DFT results

crystal; system; theory; remark; tensile (+) or compressive (−) surface stress along the cell's 5.23 Å axis [N/m]; surface stress component perpendicular to the 5.23 Å axis (positive in tension) [N/m]; absolute shear surface stress along the 5.23 Å lattice vector [N/m]
unsupported 6-cation-layer ZrO2 (100) slab cleaved from the monoclinic P21/c phase; peroxo groups on both surfaces from 2 additional O per 28 Å² on each; r2SCAN+rVV10; not checked against measurements; 0.53; 1.26; 1.36
free-standing α-PbO2-type (Pbcn) SnO2(100) slab with 6 cation layers; indexed with a = 4.7 Å, b = 5.7 Å, c = 5.2 Å, no adsorbates; r2SCAN+rVV10; not checked against measurements; -2.60; -1.14; 0.00